Simulation summary

At the r²SCAN level, Ba3NiO5 (I4/mcm) shows an elongation of the equilibrium crystal shape of 1.24, a flatness of the equilibrium crystal shape of 1, a dominant facet family's share of the equilibrium crystal shape (ECS) area of 63 %, an area-weighted mean surface energy from the Wulff construction of 0.66 J/m^2, a formation energy of a 5 nm nanoparticle of -2.149 eV atom⁻¹ and a sphericity Ψ of the equilibrium particle shape of 0.92.
According to r2SCAN+rVV10, Ca3Cu2O5 (Immm) has an elongation of the equilibrium crystal shape of 1, a flatness of the equilibrium crystal shape of 1.13, a dominant facet family's share of the equilibrium crystal shape (ECS) area of 33 %, an area-weighted mean surface energy from the Wulff construction of 1.288 J/m^2, a formation energy of a 5 nm nanoparticle of -2.177 eV atom⁻¹ and a sphericity Ψ of the equilibrium particle shape of 0.90.
At the r2SCAN+rVV10 level, CoSn3 (Cmce) shows an elongation of the equilibrium crystal shape of 1.05, a flatness of the equilibrium crystal shape of 1.27, a dominant facet family's share of the equilibrium crystal shape (ECS) area of 21 %, an area-weighted mean surface energy from the Wulff construction of 0.89 J/m^2, a formation energy of a 5 nm nanoparticle of 0.186 eV atom⁻¹ and a sphericity Ψ of the equilibrium particle shape of 0.94.
According to r²SCAN, HfZr3 (P6_3/mmc) has an elongation of the equilibrium crystal shape of 1.06, a flatness of the equilibrium crystal shape of 1, a dominant facet family's share of the equilibrium crystal shape (ECS) area of 44 %, an area-weighted mean surface energy from the Wulff construction of 1.852 J/m^2, a formation energy of a 5 nm nanoparticle of 0.343 eV atom⁻¹ and a sphericity Ψ of the equilibrium particle shape of 0.97.
According to r2SCAN+rVV10, HfTa2Se6 (C2/m) has an elongation of the equilibrium crystal shape of 1.14, a flatness of the equilibrium crystal shape of 2.46, a dominant facet family's share of the equilibrium crystal shape (ECS) area of 53 %, an area-weighted mean surface energy from the Wulff construction of 0.339 J/m^2, a formation energy of a 5 nm nanoparticle of -1.023 eV atom⁻¹ and a sphericity Ψ of the equilibrium particle shape of 0.76.
At the r²SCAN level, Na3Cu2H6 (I4/mmm) shows an elongation of the equilibrium crystal shape of 1, a flatness of the equilibrium crystal shape of 2.38, a dominant facet family's share of the equilibrium crystal shape (ECS) area of 50 %, an area-weighted mean surface energy from the Wulff construction of 0.38 J/m^2, a formation energy of a 5 nm nanoparticle of -0.107 eV atom⁻¹ and a sphericity Ψ of the equilibrium particle shape of 0.82.
According to r²SCAN, TiIrGe (Pnma) has an elongation of the equilibrium crystal shape of 1.03, a flatness of the equilibrium crystal shape of 1.1, a dominant facet family's share of the equilibrium crystal shape (ECS) area of 38.8 %, an area-weighted mean surface energy from the Wulff construction of 1.71 J/m^2, a formation energy of a 5 nm nanoparticle of -0.569 eV atom⁻¹ and a sphericity Ψ of the equilibrium particle shape of 0.94.
According to r²SCAN, ScHfN2 (R-3m) has an elongation of the equilibrium crystal shape of 1, a flatness of the equilibrium crystal shape of 1, a dominant facet family's share of the equilibrium crystal shape (ECS) area of 100 %, an area-weighted mean surface energy from the Wulff construction of 1.554 J/m^2, a formation energy of a 5 nm nanoparticle of -1.945 eV atom⁻¹ and a sphericity Ψ of the equilibrium particle shape of 0.81.
At the r2SCAN+D4 level, Y3N2 (R-3m) shows an elongation of the equilibrium crystal shape of 1, a flatness of the equilibrium crystal shape of 1.17, an area-weighted mean surface energy from the Wulff construction of 1.18 J/m^2 and a formation energy of a 5 nm nanoparticle of -1.401 eV atom⁻¹.
According to r²SCAN, Tl2Mn2O7 (Fd-3m) has an elongation of the equilibrium crystal shape of 1, a flatness of the equilibrium crystal shape of 1, an area-weighted mean surface energy from the Wulff construction of 1.186 J/m^2, a formation energy of a 5 nm nanoparticle of -1.371 eV atom⁻¹ and a sphericity Ψ of the equilibrium particle shape of 0.97.
At the r2SCAN+rVV10 level, hexagonal La2O3 shows an elongation of the equilibrium crystal shape of 1, a flatness of the equilibrium crystal shape of 1.06, a dominant facet family's share of the equilibrium crystal shape (ECS) area of 61 %, an area-weighted mean surface energy from the Wulff construction of 1.00 J/m^2, a formation energy of a 5 nm nanoparticle of -3.602 eV atom⁻¹ and a sphericity Ψ of the equilibrium particle shape of 0.896.
According to r²SCAN, Zr3Ge2 (P4/mbm) has an elongation of the equilibrium crystal shape of 1, a flatness of the equilibrium crystal shape of 1.01, a dominant facet family's share of the equilibrium crystal shape (ECS) area of 45 %, an area-weighted mean surface energy from the Wulff construction of 1.85 J/m^2, a formation energy of a 5 nm nanoparticle of -0.614 eV atom⁻¹ and a sphericity Ψ of the equilibrium particle shape of 0.96.